DFT results

| compound | space group | functional | result |
|---|---|---|---|
| Li<sub>8</sub>Ag<sub>32</sub>AuF<sub>39</sub> | P4 | DFT-HSE06 | computed band gap 1.03 eV |
| UPt5Cd2 | P4/mmm | DFT-r2SCAN | bulk modulus K 176 GPa |
| Cs<sub>4</sub>(SO<sub>4</sub>)Te | Pmc2<sub>1</sub> | DFT-HSE06 | computed band gap 3.18 eV |
| Cs<sub>3</sub>KLi<sub>2</sub>(PO<sub>4</sub>)<sub>2</sub> | P1 | DFT-r2SCAN | V/N 15.9 Å³ per atom |